Within RPBE on r²SCAN geometries, amorphous Ir45Ta55 with one Ir atom replaced by Ge (averaged over the different sites) (remark: the same calculation in r2SCAN missed its lab check; a learned potential made the glass; only 2 sites gave a value; sites were chosen for an easy hop of the host's atom) is found to have an activation energy of the vacancy hop relative to Ir's own (barrier difference less binding) of -0.56 eV.